Calculated properties

Formula; Case; Method; Remark; Result
fragmentation of surface-bound Ni(cyclo[CCHCHCHCH]) into Ni and cyclo[CCHCHCHCH] adsorbates on the (110) face of NiAl (Al/Ni-terminated); -; r2SCAN+rVV10//rev-vdW-DF2; "the same calculation in rev-vdW-DF2 missed its lab check; no saddle was found on the path"; E_max(proposed path) − E(adsorbed reactant) 1.02 eV
low-density a-SiO₂; one He atom, most favorable site in one cell, center to nearest glass atom 3.09 Å before insertion, shortest contact after insertion 3.10 Å for He–O; r2SCAN+rVV10; "not checked against measurements; the glass is a bond-switching model"; "gas insertion energy E_ins (w.r.t. the free gas, negative for binding) -0.04 eV; zero-point energy correction to the solution energy 0.01 eV"
c-Si; interstitial C atom next to an interstitial F atom (Cᵢ–Fᵢ), charge -1, Cs symmetry, local vibrational mode: the 2nd highest of 3 found about its light atoms; r2SCAN meta-GGA; further local modes may be missing; "fractional contribution of the defect's carbon atom to the kinetic energy of the mode 0.76; mode KE fraction on one Si (1.66 Å from defect F) 0.18; mode KE fraction on one Si (1.82 Å from defect C) 0.04; angle of the mode eigenvector to a ⟨111⟩ axis at the defect's carbon atom 24 °"
zinc blende InAs; substitutional C impurity at the In site (C_In), charge state +1; r2SCAN meta-GGA; the host's gap nearly or wholly closes in this functional; C–As bond-stretching force constant (4 nearest As neighbours) 3.4 eV/Å²
rock salt MgO; substitutional B impurity at the Mg site next to a substitutional F impurity at the O site (B_Mg–F_O), charge +1, Cs symmetry, atom: the defect's F, with 5 Mg as neighbours; r2SCAN meta-GGA; -; "largest eigenvalue of the on-site force-constant matrix (all other atoms held fixed) 9.24 eV/Å²; intermediate principal value of the onsite force-constant tensor Φ_ii (all other atoms clamped) 5.77 eV/Å²; lowest eigenvalue of the single-atom Hessian (all other atoms frozen) 5.62 eV/Å²"
adsorbate-free GaAs(110); reaction Te (adatom) + As (top layer) → Te (top layer) + As (adatom) (an adatom's exchange into the top layer), slab model with a 1.35 nm² lateral cell; HSE06-D3(BJ)//r2SCAN+rVV10; not checked against measurements; reaction energy (ΔE_rxn) 0.10 eV
diffusion of the Al self-interstitial along the coincidence interface of CoAl(110) with Si-terminated 3C-SiC(111); 8:11 surface unit cells, twist angle 12.4°, in-plane strain in SiC of 3.1% and -3.3%; DFT (PBEsol); "the same calculation in r2SCAN missed its lab check; an idealized interface; metastable, as the host can rebuild around the defect; not relaxed in its magnetic state; the interface was relaxed in a higher electronic state"; E_m along [11̄0] 1.62 eV
attack by H₂O₂, with retention of its O–O bond, that ruptures the Ga–O bond of a Ga(OH)₂(H₂O)-OGa(OH)₂(H₂O) cluster representing Ga₂O₃ in aqueous medium; plus 3 explicit H2O, etchant conc. 1 M, route beginning with attachment of the incoming group to the metal; ωB97M-V/SMD//B3LYP-D4; "this method missed its lab check; includes the metal's uptake of water; the metal may hold too few waters; forms with a further bridge, which can be much lower, were left out"; electronic energy of the exit-channel complex relative to the separated-reactant asymptote -56.1 kJ mol⁻¹